Simulation summary

When a solute Bi atom at the (111) pure twist boundary (Σ7 CSL) in fcc Cu (one solute atom per 1.16 nm²) is calculated with DFT-r2SCAN (remark: this method missed its lab check), the lowest segregation energy, referenced to a substitutional site in bulk Cu (negative values favour segregation) is -0.53 eV.

When Hf at the Cu(111)/TiN(111) coincidence interface with Ti-terminated TiN (most stable interstitial site, one solute atom per 0.66 nm², matched at 4:3 surface cells, rotated by 30°, TiN strained by -2.4% and -2.4%) is calculated with DFT-r2SCAN (remark: not checked against measurements; an idealized interface, with no sites tried inside the TiN), the impurity segregation energy with respect to the substitutional position in bulk Cu (negative = attractive) is 1.19 eV.